First-principles data

In2ZnGeN4 [#7] by HSE06+D3 => net moment 0.00 μB per atom
Sr4LaO10B3 [#8], (010) surface, on: cation by r2SCAN meta-GGA (remark: with the H2O split) => adsorption energy of H2O on a metal or metalloid ion -3.49 eV
Cu2BeSnS4 [I-42m] by r2SCAN meta-GGA => bulk modulus 82 GPa
UMgPb2O6 [#14] by a search for surface states (r2SCAN) (remark: may differ on a face or cut of like energy) => calculated semilocal surface band gap 1.47 eV